DFT results

formula, space group, case, functional, remark, result
Ga2O3, C2/m, "β-gallia-type structure, axes b < c < a, β = 104°, in biaxial tension in (001), equal strains in the plane, free along its normal", DFT-PBEsol, past the first instability in r2SCAN, mean in-plane true stress (at 12% biaxial strain) 23.9 GPa
bare Mo(110), -, "reaction Mo(MeCp)(CO)2(NO) → O* + C8H7MoNO2* (Mo(MeCp)(CO)2(NO) = dicarbonyl(methylcyclopentadienyl)(nitrosyl)molybdenum) at a full inhibitor layer of acetylacetone (enol) (bound by Hacac → C5H7O2* + ½ H2; 3.3 per nm²), 1.54 nm² cell", r2SCAN+rVV10, "the inhibitors move aside, over an unknown barrier", reacting N-O distance at the transition state 1.73 Å; reacting N-Mo distance at the transition state 2.25 Å; reacting O-Mo distance at the transition state 1.96 Å
C, Fd-3m, interstitial Si, r2SCAN with HSE06 band edges, a lower state may be missing; not converged with the cell's size; a charge may not be stable; the host's gap may be too narrow, transition level above valence band (-1/-2) 5.28 eV; transition level below conduction band (-1/-2) 0.02 eV
monoclinic HfO2, -, "Re-on-Hf substitution (Re_Hf), spin magnetic moments of 0 and 1 μB in charge states -3 and -4, respectively, metastable in charge state -3", DD-r2SCAN, one charge is never the lowest (negative U); a lower electronic state was found; such values missed their lab check, "relaxation energy (charge -3, from the geometry of charge -4) 1.03 eV; Huang Rhys factor (charge -3, from the geometry of charge -4) 27; effective phonon energy (charge -3, along the -3/-4 configuration coordinate) 31 meV; relaxation energy (charge -4, from the geometry of charge -3) 1.06 eV; Huang Rhys factor (charge -4, from the geometry of charge -3) 28; effective phonon energy (charge -4, along the -3/-4 configuration coordinate) 32 meV"
α-Al2O3, -, "vacancy-H pair (V_Al–H_i), charge 0, spin 1, about C1 symmetry, nucleus: H with 1 O at 0.98 Å, part of the defect, 3.22 Å from the atom with the most spin", PBEsol on HSE06 geometries, the ground state is unsure, isotropic ¹H hyperfine coupling a -0.13 MHz; axial ¹H hyperfine coupling b (A∥ = a + 2b) 1.64 MHz; net spin on the atom (in its Voronoi cell) 0.003 electrons
W, "Im-3m, cubic", "(112)[-1-11] shear superimposed on a constant hydrostatic tensile stress of 2 GPa, other stress components relaxed, stress and strain relative to the hydrostatic state", DFT-r2SCAN, -, "lowest phonon frequency (over a small supercell's wavevectors without the translations, negative if imaginary, at 17.5% shear strain) 2.50 THz"
LuPt, Pnma, "r2SCAN structure, axes b < c < a", LAK + Boltzmann transport with a constant mean free path, not checked against measurements, "transverse orbital magnetoresistance Δρ/ρ (averaged over three axes, with field times mean free path at 100 T nm) 1.9 %; transverse orbital magnetoresistance Δρ/ρ (averaged over three axes, with field times mean free path at 1000 T nm) 47 %; longitudinal orbital magnetoresistance Δρ/ρ (averaged over three axes, with field times mean free path at 100 T nm) 1.1 %; longitudinal orbital magnetoresistance Δρ/ρ (averaged over three axes, with field times mean free path at 1000 T nm) 24 %"
diamond cubic Si, -, "Ge-vacancy pair (Ge_Si–V_Si), spin magnetic moments of 0 and 1 μB in charge states 0 and -1, respectively, metastable in charge state -1", DD-r2SCAN, the spin is unsure; a lower electronic state was found; such values missed their lab check, "relaxation energy (charge 0, from the geometry of charge -1) 0.17 eV; Huang Rhys factor (charge 0, from the geometry of charge -1) 13; effective phonon energy (charge 0, along the 0/-1 configuration coordinate) 13 meV; relaxation energy (charge -1, from the geometry of charge 0) 0.18 eV; Huang Rhys factor (charge -1, from the geometry of charge 0) 15; effective phonon energy (charge -1, along the 0/-1 configuration coordinate) 12 meV"